formula & space group & case & method & remark & quadrupole coupling constant eQV_zz/h for titanium-47 [MHz] \\
\hline
tetragonal SrTiO$_3$ & - & gold-for-titanium substitution, charge -2, spin 1/2, about C1 symmetry, nucleus: Ti with 6 O at 1.84 to 2.09 Å, 3.92 Å from the atom with the most spin & DD-PBE0 on HSE06 geometries & not checked against measurements; this charge is never the stable one; some of the distortion may be the host's own & -27.3 \\
rutile TiO$_2$ & - & ruthenium-for-titanium substitution, charge +3, spin 1/2, about Cs symmetry, nucleus: Ti with 6 O at 1.88 to 2.14 Å, 3.68 Å from the atom with the most spin, mean of 4 alike & r2SCAN on HSE06 geometries & not checked against measurements; the sign means little, as η is near 1 & 24.0 \\
β-Ga2O3 & C2/m & Li on Ga's site next to Ti on Ga's site, charge +1, spin 1, on the Ga site with 4 O at a mean 1.84 Å and the Ga site with 6 O at a mean 2.00 Å, about C1 symmetry, nucleus: Ti with 6 O at 1.75 to 2.21 Å, part of the defect, 4.55 Å from the atom with the most spin & PBEsol on HSE06 geometries & not checked against measurements; the sign means little, as η is near 1 & 29.5 \\